Simulation summary

Formula & Symmetry & System & Functional & Remark & Result \\
\hline
amorphous HfO2/monolayer WSe2 stack & - & Hf atom (bonded to 6 O at 1.97 to 2.29 Å; 3.3 Å from the defect's centre; 3.2 Å into the amorphous HfO2 from the interface) at an O vacancy with added F (charge +1; 0.5 Å into the amorphous HfO2 from the interface) in a stack & PBEsol ΔSCF on HSE06+D3(BJ) geometries & atoms' shifts narrowly missed their lab check; one small model of the interface; includes a wider rearrangement of the stack; atoms move off their sites; the frozen core made Hf's shifts 21% too large in test molecules & Hf 4f binding energy shift with respect to the same atom without the defect 0.06 eV; contribution of initial-state effects to the hafnium 4f XPS shift compared with the same atom without the defect 0.03 eV; final-state relaxation contribution to the Hf 4f BE shift vs. the same atom with no defect 0.03 eV \\
Hf0.5Zr0.5O2 (orthorhombic, (100) orientation) on SiO2 (amorphous) & - & Hf atom (bonded to 6 O at 1.97 to 2.40 Å; 3.1 Å from the defect's centre; 1.3 Å into the orthorhombic Hf0.5Zr0.5O2 from the interface) at an O vacancy with added N (charge +5; 1.4 Å into the amorphous SiO2 from the interface) in a stack & HSE06 ΔSCF & atoms' shifts narrowly missed their lab check; one small model of the interface; the alloy is an ordered stand-in; includes a wider rearrangement of the stack; atoms move off their sites; the frozen core made Hf's shifts 21% too large in test molecules & Hf 4f binding energy shift with respect to the same atom without the defect 1.16 eV \\
A-type La2O3 & - & Hf on the La site paired with an O interstitial, charge -1, atom: Hf with 5 O at 1.95 to 2.20 Å, part of the defect & r2SCAN ΔSCF & such values missed their lab check, which had only other elements; the frozen core may make Hf's shifts 10 to 20% too large & Hf 4f BE shift referenced to the hafnium-on-lanthanum defect with charge +1 -0.73 eV; Hf 4f initial-state CLS vs. Hf_La (q = +1) -0.80 eV; final-state relaxation contribution to the Hf 4f BE shift (reference: Hf on the La sublattice at charge +1) 0.07 eV \\
hafnium zirconium oxide (HfZrO4) & Pc & La on the Hf site paired with an O monovacancy, polar orthorhombic phase, Hf and Zr in alternate (001) planes, charge -3, on the O site with 2 Hf at 2.04 to 2.13 Å and 1 Zr at 2.17 Å, atom: Hf with 6 O at 2.07 to 2.30 Å, 2.1 Å from the defect & HSE06 ΔSCF on r2SCAN geometries & such values missed their lab check, which had only other elements; the frozen core may make Hf's shifts 10 to 20% too large & Hf 4f core-level binding energy shift from the defect-free crystal -2.00 eV \\
(110) silicon with HfO2 over an interlayer of SiO2 & - & Hf atom (bonded to 7 O at 1.99 to 2.38 Å; 1.9 Å from the defect's centre; 5.1 Å into the amorphous HfO2 from the SiO2/HfO2 interface nearest the channel's lower face) at an O vacancy (charge +2; 4.8 Å into the amorphous HfO2 from the SiO2/HfO2 interface nearest the channel's upper face) in a stack & PBEsol ΔSCF on HSE06 geometries & atoms' shifts narrowly missed their lab check; one small model of the interface; includes a wider rearrangement of the stack; without the defect, a final state kept from drawing electrons into an empty level; a final state kept from drawing electrons into an empty level; the frozen core made Hf's shifts 21% too large in test molecules & Hf 4f binding energy shift with respect to the same atom without the defect 0.41 eV; contribution of initial-state effects to the hafnium 4f XPS shift compared with the same atom without the defect 0.52 eV; final-state relaxation contribution to the Hf 4f BE shift vs. the same atom with no defect -0.11 eV \\
amorphous HfO2 on amorphous In3GaZn2O8 & - & Hf atom (bonded to 5 O at 2.00 to 2.19 Å and 1 N at 2.17 Å; bonded to the added N; 1.5 Å into the amorphous HfO2 from the interface) at N on O's site with added H (charge 0; 0.9 Å into the amorphous In3GaZn2O8 from the interface) in a stack & r2SCAN ΔSCF on HSE06 geometries & atoms' shifts narrowly missed their lab check; one small model of the interface; the frozen core made Hf's shifts 21% too large in test molecules & Hf 4f binding energy shift with respect to the same atom without the defect -0.05 eV \\
monoclinic-phase HfO2(010) between two Pt(111) electrodes & - & Hf atom (bonded to 5 O at 1.99 to 2.25 Å, 1 F at 2.11 Å and 1 Pt at 3.20 Å; bonded to the added F; 3.0 Å into the monoclinic HfO2(010) from the electrode's outer plane) at F on O's site (2.4 Å into the monoclinic HfO2(010) from the electrode's outer plane) in a stack & r2SCAN ΔSCF & atoms' shifts narrowly missed their lab check; one small model of the interface; the shift's zero is unsure by a few tenths of an eV; the frozen core made Hf's shifts 21% too large in test molecules & Hf 4f core-level shift relative to the mean binding energy 3 to 5.5 Å from the metal in defect-free monoclinic HfO2(010) 0.07 eV \\
monoclinic O2Zr & P21/c & Hf on the Zr site paired with Mg on the Zr site, charge -2, atom: Hf with 7 O at 2.08 to 2.27 Å, part of the defect & HSE06 ΔSCF on r2SCAN geometries & such values missed their lab check, which had only other elements; the frozen core may make Hf's shifts 10 to 20% too large & Hf 4f BE shift referenced to the hafnium-on-zirconium defect with charge 0 -0.38 eV \\
(001) silicon with Hf0.5Zr0.5O2 over an interlayer of SiO2 & - & Hf atom (bonded to 5 O at 1.91 to 2.18 Å; 3.5 Å from the defect's centre; 2.8 Å into the amorphous Hf0.5Zr0.5O2 from the SiO2/Hf0.5Zr0.5O2 interface nearest the channel's lower face) at interstitial H (charge +1; 1.0 Å into the amorphous Hf0.5Zr0.5O2 from the SiO2/Hf0.5Zr0.5O2 interface nearest the channel's lower face) in a stack & HSE06 ΔSCF & atoms' shifts narrowly missed their lab check; one small model of the interface; without the defect, a final state kept from drawing electrons into an empty level; a final state kept from drawing electrons into an empty level; the frozen core made Hf's shifts 21% too large in test molecules & Hf 4f binding energy shift with respect to the same atom without the defect 0.22 eV \\
a-HfO2 on a-InGaZn4O7 & - & Hf atom (bonded to 7 O at 2.00 to 2.31 Å; 2.4 Å from the defect's centre; 1.4 Å into the amorphous HfO2 from the interface) at an O vacancy with added 2 H (charge +4; 0.5 Å into the amorphous InGaZn4O7 from the interface) in a stack & r2SCAN ΔSCF on HSE06 geometries & atoms' shifts narrowly missed their lab check; one small model of the interface; includes a wider rearrangement of the stack; an unsure alignment; atoms move off their sites; the passivant doesn't stay bonded at the defect; the defect has rebonded away from its first site; the frozen core made Hf's shifts 21% too large in test molecules & Hf 4f BE shift (reference: mean peak position inside the amorphous HfO2, defect absent) 0.63 eV \\
interface model of monoclinic HfO2(001) on a-SiO2 & - & Hf atom (bonded to 5 O at 1.92 to 2.18 Å; 2.2 Å from the defect's centre; 1.2 Å into the monoclinic HfO2 from the interface) at an O vacancy (charge +2; 0.7 Å into the monoclinic HfO2 from the interface) in a stack & HSE06 ΔSCF & atoms' shifts narrowly missed their lab check; one small model of the interface; the frozen core made Hf's shifts 21% too large in test molecules & Hf 4f core-level shift (CLS) referenced to the mean binding energy within the m-HfO2 in the absence of the defect 1.25 eV \\
amorphous HfO2/monolayer MoS2 stack & - & Hf atom (bonded to 5 O at 1.90 to 2.12 Å; 2.2 Å from the defect's centre; 5.2 Å into the amorphous HfO2 from the interface) at an O vacancy (charge +2; 3.1 Å into the amorphous HfO2 from the interface) in a stack & PBEsol ΔSCF on HSE06+D3(BJ) geometries & atoms' shifts narrowly missed their lab check; one small model of the interface; the frozen core made Hf's shifts 21% too large in test molecules & Hf 4f BE shift (reference: mean peak position inside the amorphous HfO2, defect absent) 0.61 eV; ΔE_init(Hf 4f) relative to the mean binding energy inside defect-free a-HfO2 0.61 eV; final-state contribution to the Hf 4f core-level shift relative to the mean line inside defect-free amorphous HfO2 0.00 eV \\
m-HfO2(010) with TiN(001) top and bottom electrodes and 7.5 additional O atoms per nm² & - & Hf atom (bonded to 6 O at 2.02 to 2.19 Å; 2.0 Å from the defect's centre; 3.4 Å into the monoclinic HfO2(010) from the electrode's outer plane) at an O vacancy (4.1 Å into the monoclinic HfO2(010) from the electrode's outer plane) in a stack & LAK ΔSCF on r2SCAN geometries & atoms' shifts narrowly missed their lab check; one small model of the interface; includes a wider rearrangement of the stack; atoms move off their sites; the defect has rebonded away from its first site; a lower structure may be missing; the frozen core made Hf's shifts 21% too large in test molecules & Hf 4f binding energy shift with respect to the same atom without the defect 0.31 eV \\
HfO2/SiO2/Si0.5Ge0.5(001) (channel strained to Si) & - & Hf atom (bonded to 6 O at 1.98 to 2.36 Å; 3.7 Å into the amorphous HfO2 from the SiO2/HfO2 interface nearest the channel's lower face) in a stack & HSE06 ΔSCF & atoms' shifts narrowly missed their lab check; one small model of the interface; the alloy is an ordered stand-in; a final state kept from drawing electrons into an empty level; the frozen core made Hf's shifts 21% too large in test molecules & Hf 4f core-level shift with respect to the mean binding energy in the a-HfO2 interior -0.23 eV \\
TiN(111)/o-Hf0.5Zr0.5O2/TiN(111) capacitor with 5.6 excess O atoms/nm² & - & Hf atom (bonded to 6 O at 2.00 to 2.34 Å and 1 Cl at 2.62 Å; bonded to the added Cl; 2.9 Å into the orthorhombic Hf0.5Zr0.5O2 from the electrode's outer plane that the polarization points towards) at interstitial Cl (1.5 Å into the orthorhombic Hf0.5Zr0.5O2 from the electrode's outer plane that the polarization points towards) in a stack & PBEsol ΔSCF on r2SCAN geometries & atoms' shifts narrowly missed their lab check; one small model of the interface; the oxide has a head-to-head domain wall; includes a wider rearrangement of the stack; atoms move off their sites; without the defect, a final state screened by an electron from the metal, up to 1 eV under the poorly screened one; a final state screened by an electron from the metal, up to 1 eV under the poorly screened one; the frozen core made Hf's shifts 21% too large in test molecules & Hf 4f binding energy shift with respect to the same atom without the defect -0.05 eV; contribution of initial-state effects to the hafnium 4f XPS shift compared with the same atom without the defect 0.02 eV; final-state relaxation contribution to the Hf 4f BE shift vs. the same atom with no defect -0.07 eV \\
m-HfO2 & - & Ba on the Hf site paired with N on the O site, charge -1, on the O site with 3 Hf at 2.04 to 2.14 Å, atom: Hf with 6 O at 1.99 to 2.79 Å and 1 N at 2.06 Å, 2.1 Å from the defect & PBEsol ΔSCF on r2SCAN geometries & such values missed their lab check, which had only other elements; the frozen core may make Hf's shifts 10 to 20% too large & Hf 4f core-level binding energy shift from the defect-free crystal -0.42 eV \\